1. HfSn₂PtS₈ [C2/m, no. 12], under biaxial strain of -1.5% in the (100) plane: r²SCAN energy relative to the unstrained cell 2.535 meV/atom, mean in-plane stress, positive in tension -1.237 GPa
2. Cs₂SrCdCl₆ [Fm3̄m, no. 225], under biaxial strain of +1.6% in the (110) plane: PET-OMAD-S (machine-learned potential) energy relative to the unstrained cell 2.041 meV/atom, mean in-plane stress, positive in tension 0.630 GPa
3. Cd₂SnSiAs₄ [I4̄2m, no. 121], +2.4% strain applied along the [100] axis: HSE12s energy relative to the unstrained cell 2.468 meV/atom, uniaxial stress, positive in tension 1.301 GPa
4. TiFeNiAl [F4̄3m, no. 216], under biaxial strain of +4.5% in the (001) plane: PET-OMat-S (machine-learned potential) energy relative to the unstrained cell 31.34 meV/atom, mean in-plane stress, positive in tension 9.768 GPa